DFT results

Compound & Space group & Case & Theory & Remark & Result \\
\hline
AsO2 (arsenic dioxide) & - & phosphorus-on-oxygen substitution (site 1 of 3) in a sheet, substitution level 1/16 & optPBE-vdW & doubtful & valence band maximum below the vacuum level 7.54 eV \\
Sr3RhN3 & P63/m & In substituting for Rh, 1 in 4 & PET-OMat-S (machine-learned potential) & - & energy of substitution 0.30 eV \\
UPb2TeO8(001) surface & P2_1/c & 4.0 Å thick film & LDA+U & - & specific surface energy 0.83 J m⁻² \\
Zr7C3N4 & C2/m & - & PBEsol & - & electronic density of states near the Fermi level (within about 0.4 eV) 0.259 states/eV per atom \\
Ni3Au2CuSn6 & P-31m & - & SCAN+rVV10 & doubtful: it includes the strain energy of another functional's geometry & formation energy -0.23 eV/atom \\
ScZrIrAg & F-43m & neutral zirconium antisite on the silver site, 32 atoms/cell & HSE06 & - & electronic density of states near the Fermi level (within about 0.4 eV) 0.602 states/eV per atom \\
Ni5Zn2As(100) surface & I4/mmm & 3.6 Å thick film & r²SCAN & - & specific surface energy 1.75 J m⁻² \\
LiOsF6 & R-3 & - & SevenNet-0 (machine-learned potential) & - & formation energy -2.08 eV/atom \\